Pb₂Hf₅H₄ [I4/mmm, no. 139], (001)-oriented surface by r²SCAN => WF 4.74 eV
manganese arsenide (MnAs) [P6₃/mmc, no. 194], (10-13)-oriented surface by r²SCAN => specific surface energy 0.90 J/m2
TcTa₇HfCu₇N₁₆ [C2/m, no. 12] by r²SCAN => formation energy -0.69 eV per atom
IrOs [P-3m1, no. 164] by r²SCAN => calculated Eg 0.00 eV
BaK₂OTe [Imma, no. 74] by HSE06+D3 => calculated Eg 2.84 eV
MgBaSi [P4/nmm, no. 129], (001)-oriented surface by GGA-PBEsol => specific surface energy 0.31 J/m2
clinopyroxene zinc metasilicate [C2/c, no. 15] by DD-RSH-CAM with spin-orbit coupling => calculated Eg 7.82 eV
PdBaSi [P2₁3, no. 198], (110)-oriented surface by RPBE (remark: on (110), nearest to Si) => RPBE dissociative adsorption energy of N₂ (adjacent fragments) -0.17 eV
Au₆Hf₁₁N₆ [Pmmn, no. 59], (001)-oriented surface by r²SCAN => specific surface energy 1.13 J/m2
Nd14O20Se [P-3] by r2SCAN+U (remark: 4f moments left out) => magnetization M 0.00 μB per atom
α-Cu₂BaSe₂, H interstitial defect by r2SCAN, against HSE06's band edges => donor energy level below the bottom of the conduction band 1.07 eV, acceptor level position above Ev 0.84 eV, energy separation between the deepest defect level and the nearest band edge 0.84 eV, ΔE_form(H_i, q = +1) at the VBM 1.30 eV
Cd₆Hg₄AgGdTe₆Se₆ [P1, no. 1] by r2SCAN+rVV10 => ρ_calc 6.52 g/cm³, signed distance to the hull of all other phases (positive above) 112 meV atom⁻¹, E_coh per atom 2.58 eV per atom
La4Ac2CuW2O13Cl5 [P-1], (100) surface by r2SCAN+rVV10 => ionisation energy 5.04 eV
AgTlF₂ [R-3m, no. 166] by r²SCAN => ρ_calc 8.42 g/cm³, signed distance to the hull of all other phases (positive above) 69 meV atom⁻¹, E_coh per atom 3.17 eV per atom
MoGa₇Si₈O₂₈ [P1, no. 1] by r²SCAN => maximum local moment m_max 1.62 μ_B, magnetization 0.00 T, magnetic energy difference ΔE = E_other − EFM (lowest-energy other order) -1 meV per magnetic atom
Ga₃MnHf₅ [P6₃/mcm, no. 193] by r²SCAN => V/N 18.4 Å³/atom